Calculated properties

## Al (Fm-3m, no. 225), cleavage along the (310) plane, stepped cleavage surface, 6.31 Å × 7.98 Å surface cell
RPBE on rescaled r²SCAN geometries results
remark: not checked against measurements
Griffith work of fracture after relaxation (both fracture surfaces together, lowest-energy structure identified by r2SCAN): 1.858 J m-2